Simulation summary

HfCu8In3 in P1 by HSE06 => density of states N(E) averaged over approximately EF ± 0.4 eV 0.206 states/eV per atom
Ti6Co7 in R-3m by MEAM (force field) => cell volume per atom 13 Å^3/atom
rhombohedral Cu1 La1 Rh1 Zn1 (11-20) surface in R3m, film thickness 6.4 Å by MACE-MPA-0 (machine-learned potential) => surface energy per unit area 1.0 J m-2
cubic thorium disulphide (ThS2) in Fm-3m, (111) face, film thickness 11.4 Å by HSE06 => calculated Eg (direct) 3.586 eV